First-principles data

* trigonal Zr2TiSe6 (P-31m): r²SCAN (remark: doubtful: it includes the strain energy of another functional's geometry) formation energy -1.47 eV atom⁻¹
* orthorhombic Sc5PBi2As2 (Imm2): r²SCAN formation energy -1.25 eV atom⁻¹